First-principles data

We ran WC on Zr4PtCu (space group I422) and found that its mean density of states in a window of roughly ±0.2 eV centred on E_F is 1.115 states/eV per atom. We ran GGA-PBEsol on CuAlI4 (space group I-4) (remark: doubtful) and found that its c-axis lattice thermal conductivity at room temperature is 0.659 W m⁻¹ K⁻¹.